Formula  Case  Functional  Remark  r(N-C) [Å]  r(N-Mo) [Å]  Nitrogen–silicon bond distance to the surface [Å]  Height above the topmost non-hydrogen atom of the adsorbate-free surface [Å]
non-crystalline SiO2 carrying 4.1 fluorine atoms per nm² of surface  N atom (bonded to 2 C and Mo, and to Si of the surface) of intact adsorbed Mo(NtBu)2(NMe2)2, adsorption density 0.69 nm⁻²  r²SCAN+rVV10  one small patch, and a learned potential made the glass; the surface is metastable, as it has a lower form  1.48  2.22  1.93  1.0